DFT results

| Formula | Symmetry | System | Theory | Remark | Work function Φ [eV] |
|---|---|---|---|---|---|
| Si2C | I4_1/amd, #141 | (1 1 0) face, slab thickness = 8.0 Å | DFT-r2SCAN | - | 5.1 |
| CoVAs | Pnma, #62 | (0 0 1) face, slab thickness = 13.7 Å | DFT (LDA) | doubtful | 4.5 |
| AlZn4La5 | P4/mmm, #123 | (1 0 1) face, slab thickness = 10.9 Å | HSE12 | - | 3.1 |
| Ag8Pd | I4/mmm, #139 | (1 0 0) face, slab thickness = 8.6 Å | MVS | - | 4.0 |